O vacancy near the amorphous Al2O3/amorphous SiO2 interface, layer: amorphous SiO2, distance from interface 1: 3.1 Å, bonded atoms: 2 Si
functional: HSE
remark: one site in one model; a metastable level; includes a wider rearrangement of the stack; this method missed its lab check; includes rebonding
vertical level above valence band of amorphous Al2O3 (charge +1 to 0): 5.55 eV
relaxation energy after the vertical transition (charge +1 to 0): 4.34 eV
mass-weighted displacement ΔQ between the charge states (+1/0): 20.4 amu^½ Å